Simulation summary

## NaH3N3C3O3Cl [R3m], -0.75% biaxial strain in the (0001) plane
r2SCAN results
mean atomic volume: 13.4 A^3/atom